Compound & Symmetry & Theory & Formation enthalpy [eV/atom] & lab value \\
\hline
orthorhombic YTeSe & Immm, No. 71 & r2SCAN+rVV10 & -1.67 & - \\
rhombohedral antimony trifluoride & R-3, No. 148 & r2SCAN+D4 & -2.46 & SbF3 (orthorhombic, Ama2): formation enthalpy = -915.5 kJ/mol (298 K) \\
orthorhombic SrGeOSe2 & P212121, No. 19 & r2SCAN meta-GGA & -1.64 & - \\
triclinic Rb2Sb4O7 & P-1, No. 2 & r2SCAN meta-GGA & -1.43 & - \\
trigonal WTeO6 & P312, No. 149 & r2SCAN meta-GGA & -1.55 & - \\
monoclinic Cu3MgS8 & C2/m, No. 12 & r2SCAN meta-GGA & -0.38 & - \\
tetragonal LiAuIn4 & I422, No. 97 & r2SCAN meta-GGA & -0.22 & - \\
SrCaPd10H & Cmmm & r2SCAN+rVV10 & -0.33 & - \\
trigonal KLi5Se3 & P3m1, No. 156 & r2SCAN+rVV10 & -1.34 & - \\
Ir3Be2Si & P-3m1 & DFT (PBEsol) & -0.74 & - \\
orthorhombic Ta2Ir3ZnSb3 & Imm2, No. 44 & HSE06 hybrid DFT & -0.65 & - \\
Ba2NBr & P-3m1 & r2SCAN+rVV10 & -1.50 & - \\